Calculated properties

According to r2SCAN, orthorhombic yttrium iridium hydride (YIrH3) (Cmcm, #63) has a real dielectric function ε_1(633 nm) of 7.5 and an imaginary part of the relative permittivity at 633 nm of 3.0.
At the r2SCAN level, cubic Ni2AuIn intermetallic (Fm-3m, #225) shows a real dielectric function ε_1(633 nm) of -4.0 and an imaginary part of the relative permittivity at 633 nm of 12.
According to r2SCAN, ScCo2Sb (Fm-3m) has a real dielectric function ε_1(633 nm) of 28 and an imaginary part of the relative permittivity at 633 nm of 21.
According to r2SCAN, CeTcIrSi2 (I-4m2) has a real dielectric function ε_1(633 nm) of 5.8 and an imaginary part of the relative permittivity at 633 nm of 16.
At the r2SCAN+rVV10 level, Ba2ScHfSe6 (Fm-3m) shows a real dielectric function ε_1(633 nm) of 9.7 and an imaginary part of the relative permittivity at 633 nm of 3.2.
At the r2SCAN level, tetragonal TiNi4Al3 intermetallic (P4/mmm, #123) shows a real dielectric function ε_1(633 nm) of 7.1 and an imaginary part of the relative permittivity at 633 nm of 17.
At the r2SCAN level, hexagonal tantalum vanadium silicide (Ta2V3Si) (P6_3/mmc, #194) shows a real dielectric function ε_1(633 nm) of -2.5 and an imaginary part of the relative permittivity at 633 nm of 29.
At the r2SCAN level, Sr2BiPdO6 (P21/c) shows a real dielectric function ε_1(633 nm) of 5.5 and an imaginary part of the relative permittivity at 633 nm of 5.0.
According to r2SCAN, tetragonal magnesium rhodium aluminum silicide (Mg2Rh5AlSi2) (P4/mbm, #127) has a real dielectric function ε_1(633 nm) of -1.4 and an imaginary part of the relative permittivity at 633 nm of 15.
At the r2SCAN level, monoclinic Mg8Ir2Ag intermetallic (C2/m, #12) shows a real dielectric function ε_1(633 nm) of -5.8 and an imaginary part of the relative permittivity at 633 nm of 21.
At the r2SCAN level, tetragonal La2Ir3PdGa4 intermetallic (P-4m2, #115) shows a real dielectric function ε_1(633 nm) of 0.54 and an imaginary part of the relative permittivity at 633 nm of 16.
According to r2SCAN, tetragonal Pd4Cu5Ag intermetallic (P4/mmm, #123) has a real dielectric function ε_1(633 nm) of -9.0 and an imaginary part of the relative permittivity at 633 nm of 18.